According to r²SCAN+U+rVV10, HgMnF2 (R-3m) has an orbital-resolved DOS at EF for Hg 5d (eV⁻¹ per Hg atom) of 0.00, an orbital-resolved DOS at EF for Mn 3d (eV⁻¹ per Mn atom) of 0.00 and an orbital-resolved DOS at EF for F 2p (eV⁻¹ per F atom) of 0.00.
At the r2SCAN level, Hf2CAs (No. 194) shows an orbital-resolved DOS at EF for Hf 5d (eV⁻¹ per Hf atom) of 0.70, an orbital-resolved DOS at EF for C 2p (eV⁻¹ per C atom) of 0.11, an orbital-resolved DOS at EF for As 4s (eV⁻¹ per As atom) of 0.012 and an orbital-resolved DOS at EF for As 4p (eV⁻¹ per As atom) of 0.24.
At the r2SCAN level, Zn3Cu12Si (No. 123) shows an orbital-resolved DOS at EF for Cu 3d (eV⁻¹ per Cu atom) of 0.098, an orbital-resolved DOS at EF for Zn 3d (eV⁻¹ per Zn atom) of 0.007 and an orbital-resolved DOS at EF for Si 3p (eV⁻¹ per Si atom) of 0.51.
According to r²SCAN+rVV10, ULi2Te3 (No. 12) has an orbital-resolved DOS at EF for U 6d (eV⁻¹ per U atom) of 0.063, an orbital-resolved DOS at EF for U 5f (eV⁻¹ per U atom) of 0.77, an orbital-resolved DOS at EF for Te 5s (eV⁻¹ per Te atom) of 0.003 and an orbital-resolved DOS at EF for Te 5p (eV⁻¹ per Te atom) of 0.050.
According to r2SCAN, Ni9V2Hf (No. 123) has an orbital-resolved DOS at EF for Hf 5d (eV⁻¹ per Hf atom) of 0.17, an orbital-resolved DOS at EF for V 3d (eV⁻¹ per V atom) of 2.26 and an orbital-resolved DOS at EF for Ni 3d (eV⁻¹ per Ni atom) of 0.42.
At the r2SCAN level, Al2PtIrFe2Mn2 (No. 115) shows an orbital-resolved DOS at EF for Mn 3d (eV⁻¹ per Mn atom) of 0.30, an orbital-resolved DOS at EF for Fe 3d (eV⁻¹ per Fe atom) of 0.68, an orbital-resolved DOS at EF for Ir 5d (eV⁻¹ per Ir atom) of 0.39, an orbital-resolved DOS at EF for Pt 5d (eV⁻¹ per Pt atom) of 0.20 and an orbital-resolved DOS at EF for Al 3p (eV⁻¹ per Al atom) of 0.19.
According to r2SCAN, Ti4Co3 (R-3) has an orbital-resolved DOS at EF for Ti 3d (eV⁻¹ per Ti atom) of 0.88 and an orbital-resolved DOS at EF for Co 3d (eV⁻¹ per Co atom) of 0.24.
According to r2SCAN, Co2Y3B2N3 (No. 139) has an orbital-resolved DOS at EF for Y 4d (eV⁻¹ per Y atom) of 0.12, an orbital-resolved DOS at EF for Co 3d (eV⁻¹ per Co atom) of 0.66, an orbital-resolved DOS at EF for B 2p (eV⁻¹ per B atom) of 0.059 and an orbital-resolved DOS at EF for N 2p (eV⁻¹ per N atom) of 0.030.
According to r2SCAN, AlZn2PtSr (No. 44) has an orbital-resolved DOS at EF for Sr 4d (eV⁻¹ per Sr atom) of 0.65, an orbital-resolved DOS at EF for Pt 5d (eV⁻¹ per Pt atom) of 0.20, an orbital-resolved DOS at EF for Zn 3d (eV⁻¹ per Zn atom) of 0.009 and an orbital-resolved DOS at EF for Al 3p (eV⁻¹ per Al atom) of 0.57.
According to r2SCAN, Ga3ZnHf4 (No. 25) has an orbital-resolved DOS at EF for Hf 5d (eV⁻¹ per Hf atom) of 0.88, an orbital-resolved DOS at EF for Zn 3d (eV⁻¹ per Zn atom) of 0.030, an orbital-resolved DOS at EF for Ga 4s (eV⁻¹ per Ga atom) of 0.006 and an orbital-resolved DOS at EF for Ga 4p (eV⁻¹ per Ga atom) of 0.16.
At the r2SCAN level, PtPd4Zr (No. 65) shows an orbital-resolved DOS at EF for Zr 4d (eV⁻¹ per Zr atom) of 0.30, an orbital-resolved DOS at EF for Pd 4d (eV⁻¹ per Pd atom) of 0.30 and an orbital-resolved DOS at EF for Pt 5d (eV⁻¹ per Pt atom) of 0.34.
At the r2SCAN level, Mn5Si2 (No. 92) shows an orbital-resolved DOS at EF for Mn 3d (eV⁻¹ per Mn atom) of 0.69 and an orbital-resolved DOS at EF for Si 3p (eV⁻¹ per Si atom) of 0.21.